{"formula": "hydroxylated monoclinic ZrO2(-111), with 4.5 bridging OH per nm²", "case": "gain peak (mostly the umbrella of CH3 bonded to Si) in the infrared difference spectrum (after less before, reacting groups only, field normal to the surface, 20 cm-1 line width) of the step O-H* + SiMe3(NMe2) → O-SiMe3* + HNMe2, 1.3 nm² cell", "xc": "r²SCAN+rVV10", "remark": "such values missed their lab check in r2SCAN+rVV10; the product may have lower forms", "harmonic wavenumber [cm-1]": 1274}
{"formula": "2H-WS2", "case": "H interstitial adjacent to the H interstitial (H(i)–H(i)), 2H polytype, at the measured lattice, charge 0, C2h symmetry, local vibrational mode: the highest of 5, mainly a stretch of H-H", "xc": "HSE06", "harmonic wavenumber [cm-1]": 4198}
{"formula": "m-HfO2(-111) surface without adsorbates", "case": "band of the antisymmetric C-H stretch of CH3 bonded to N (the lower in wavenumber of 2 such; one mode per cell) at the reacting site after the step SiMe3(NMe2) → SiMe3* + NMe2*, 1.3 nm² supercell", "xc": "PBEsol", "remark": "such values missed their lab check in r2SCAN+rVV10; the product may have lower forms", "harmonic wavenumber [cm-1]": 2933}
{"formula": "quartz (SiO2)", "sg": "P3_221", "case": "F interstitial adjacent to B replacing Si (F(i)–B(Si)), charge -1, C1 symmetry, local vibrational mode: the 4th highest of 4, in a phonon gap", "xc": "r2SCAN", "remark": "its lab check passed, but had no case like this; may lie within the host's longitudinal optical band", "harmonic wavenumber [cm-1]": 912, "harmonic wavenumber (¹⁰B in place of ¹¹B at the defect's B) [cm-1]": 919}
{"formula": "periclase (MgO)", "case": "H interstitial adjacent to B replacing Mg (H(i)–B(Mg)), charge 0, C3v symmetry, local vibrational mode: the 3rd highest of 4", "xc": "r2SCAN", "remark": "its lab check passed, but had no case like this", "harmonic wavenumber [cm-1]": 874, "harmonic wavenumber (D in place of the defect's H) [cm-1]": 851, "harmonic wavenumber (¹⁰B in place of ¹¹B at the defect's B) [cm-1]": 902}
{"formula": "clean Si(001)-(2×1) surface", "case": "band of the Si-H stretch of SiH bonded to three Si (one mode per cell) at the reacting site after the step H2O(g) → OH* + H* (at the two atoms of one dimer (bare Si and bare Si)), 2.4 nm² supercell", "xc": "r²SCAN+rVV10", "remark": "the product may have lower forms", "harmonic wavenumber [cm-1]": 2161, "anharmonic wavenumber (Morse estimate) [cm-1]": 2080, "harmonic wavenumber with D in place of H [cm-1]": 1555}
{"formula": "beta-Si3N4", "case": "Si interstitial (Si(i)), charge +3, Cs symmetry, local vibrational mode: the 2nd highest of 2 found about its light atoms, mostly of atoms other than the defect's Si, in a phonon gap", "xc": "RPBE at r²SCAN's lattice", "remark": "its lab check passed, but had no case like this; further local modes may be missing; may lie within the host's longitudinal optical band", "harmonic wavenumber [cm-1]": 756}
{"formula": "AlN(10-10), with one NH2 on each top Al and one H on each top N", "case": "band of the Hf-Cl stretch of Cl bonded to Hf (one mode per cell) at the reacting site after the step N-H* + HfCl4 → N-HfCl3* + HCl, 0.9 nm² cell", "xc": "HSE06-D3(BJ)", "remark": "the product may have lower forms; less sure, as it couples to atoms that were held", "harmonic wavenumber [cm-1]": 359}